{"formula": "Sr2NiO2Br2", "sg": "I4/mmm, tetragonal", "case": "ferromagnetic (101) sheets with alternating magnetization", "xc": "r2SCAN+D3(BJ)", "mean density of states in a window of roughly ±0.4 eV centred on EF [states/eV per atom]": 0.194, "largest on-site spin moment [Bohr magnetons]": 0.871}
{"formula": "Mn3Cu2IrSi6", "sg": "C2/m, monoclinic", "xc": "r2SCAN+rVV10", "mean density of states in a window of roughly ±0.4 eV centred on EF [states/eV per atom]": 0.451}